| Compound | Symmetry | Functional | Calculated VBM–CBM gap [eV] |
|---|---|---|---|
| Na3TlBr6 | P21/c | HSE | 2.69 |